NaBa<sub>6</sub>In<sub>2</sub>O<sub>6</sub> (#139) by r2SCAN meta-GGA => bulk modulus K 53 GPa
PrOs<sub>4</sub>B<sub>4</sub> (#86), (1 1 0) surface plane by r2SCAN meta-GGA => surface energy σ 2.25 J m⁻²
CaLaAlSiO<sub>6</sub> (#216) by HSE06 hybrid DFT => theoretical direct band gap 5.92 eV
FeAlO<sub>2</sub>(OH)<sub>2</sub> (#31), (1 2 0) surface plane by r2SCAN+rVV10 => surface energy σ 1.16 J m⁻²
Sc<sub>3</sub>Zr<sub>5</sub>Ti (#189) by r2SCAN meta-GGA => E<sub>f</sub> 0.03 eV/atom
Pr8YGa (P4/mmm) by r2SCAN meta-GGA => volume 34.4 Å^3/atom
TlIn<sub>8</sub>Pb<sub>2</sub> (#139) by r2SCAN meta-GGA => DOS(E<sub>F</sub>) 0.46 per eV per atom
Tb<sub>2</sub>CoGeO<sub>6</sub> (#14), temperature: 300 by Boltzmann equation in r2SCAN+rVV10 (remark: without scattering by spins) => isotropically averaged lattice contribution to the thermal conductivity at room temperature (vdW-corrected r2SCAN) 6.9 W/(m·K), r2SCAN BTE phonon thermal conductivity κ<sub>ph</sub> in the direction of poorest heat conduction at room temperature 6.44 W/(m·K), r2SCAN Boltzmann-transport lattice thermal conductivity anisotropy (highest/lowest direction) at room temperature 1.17
Gd<sub>2</sub>Fe<sub>3</sub>Ni<sub>7</sub> (#65) by r2SCAN meta-GGA => bulk modulus K 145 GPa
NiV<sub>2</sub>N<sub>3</sub> (#193) by r2SCAN meta-GGA => mass density 6.52 g/cm^3, energy relative to the most stable decomposition products 171 meV atom⁻¹, cohesion energy 5.46 eV/atom, DOS(E<sub>F</sub>) 0.22 per eV per atom
PbVO<sub>3</sub> (#87) by r2SCAN+U => magnetic moment per atom 0.00 μ_B/atom
Tc<sub>3</sub>H (#167) by r2SCAN meta-GGA => G-modulus 188 GPa, Young's modulus E 471 GPa
Au<sub>10</sub>Ga<sub>2</sub>Al<sub>33</sub>N<sub>35</sub> (#156), wavelength: 555, thickness: 200 by r2SCAN meta-GGA => colour coordinate b* -9, C* value in CIELAB colour space 9, planar-surface α<sub>s</sub> 62 %, light transmittance τ<sub>v</sub> of a layer of thickness 200 nm under daylight illumination 9 %, hyperbolic window width ΔE 0.50 eV, reflectivity difference ΔR between polarisations at λ = 555 nm 1 points
KPdF5 (P212121), wavelength: 193 by HSE06 with independent particles => α at 193 nm based on the HSE06 electronic structure 57.16 per μm, HSE06 high-frequency dielectric constant in the independent-particle approximation 2.86, Abbe number ν<sub>d</sub> calculated with HSE06 bands 22.4
Sc<sub>2</sub>Cu<sub>3</sub>Al<sub>5</sub> (#36) by phonons alone in r2SCAN, at 300 K => mean free path of conduction electrons at room temperature with the r2SCAN meta-GGA 7.8 nm
LiYGe<sub>2</sub>Se<sub>4</sub> (#8), (0 0 1) surface plane by r2SCAN meta-GGA (remark: may be polar) => surface energy σ 0.43 J m⁻²